The etch step (*Ge)2GeF2 + H2O(g) → (*Ge)GeF2(OH) + *GeH (H2O breaking the Ge-Ge back bond; once the site has reacted with 1 HF) on Ge(111) with a monolayer of H (one on each outermost Ge atom) (in-plane cell area of 1.25 nm²) was studied in HSE06-D3(BJ)//r²SCAN+rVV10 with a ωB97M-V cluster correction (remark: not checked against measurements), where its energy of adsorption before reaction (negative = favourable) equals -0.33 eV and its product energy relative to the separated reactants equals 0.15 eV.
Within r²SCAN+rVV10, the ligand transfer F* + HCOOH → HCOO* + HF, which hands HCOO to a top Si atom (originally bonded to 3 O and 1 F) on amorphous SiO₂ (4.1 F nm⁻²) (cell area 1.45 nm²) (remark: not checked against measurements; one patch of a glass that a learned potential made; the surface is metastable, as it has a lower form) is found to have an adsorption energy of the reactant in the initial state, negative when bound of -0.59 eV, a net reaction energy including product desorption, relative to the separated reactants of 0.55 eV, a reaction energy from the separated reactants to the adsorbed products, before desorption of 0.00 eV and a desorption energy of the volatile product of 0.55 eV.